First-principles data

compound  symmetry  case  method  result
CuAu$_2$  Fmmm  I4mm configuration  GGA-PBEsol  volume 15.1 Å³ per atom
RhBaSeO$_6$  P312  -  MACE-MPA-0 (machine-learned potential)  shear modulus (Hill average) 35.22 GPa; Young's modulus (Hill average) 93.17 GPa; elastic constant C11 170.2 GPa; elastic constant C12 75.02 GPa; elastic constant C13 49.92 GPa; elastic constant C33 118.2 GPa